Simulation summary

Crystal & Symmetry & Case & Functional & Separation between the platinum atom and each of its 2 nearest oxygen atoms [angstrom] & d(Pt–O) for the 3rd–4th nearest O atoms [angstrom] & d(Pt–O) for the 5th–6th nearest O atoms [angstrom] \\
\hline
bixbyite In2O3 & Ia-3 & Pt on In's site, S6-symmetric In site, charge +2, 1 unpaired electron & r2SCAN & 2.00 & 2.02 & 2.04 \\